Task: estimate the r²SCAN result for a zinc-on-aluminum substitution paired with a zirconium-on-aluminum substitution (Zn(Al)–Zr(Al)) in aluminium nitride (net charge 0 e).
Answer: average Bader charge of 2 Al atoms 4.1 Å from the defect center 2.41 e, net Bader charge of one nitrogen atom located 4.3 Å from the centre of the defect -2.41 e, average Bader charge of 2 Al atoms 4.4 Å from the defect center 2.42 e and net Bader charge of one aluminum atom located 6.3 Å from the centre of the defect 2.41 e